Calculated properties

formula & system & theory & 2nd shortest P-As interatomic distance around P [Å] & radial P–As force constant k_r (2nd closest neighbouring As atom) [eV/Å²] \\
\hline
zinc-blende aluminum arsenide & interstitial phosphorus atom, charge state -1 & DFT (r2SCAN) & 3.13 & 1.2 \\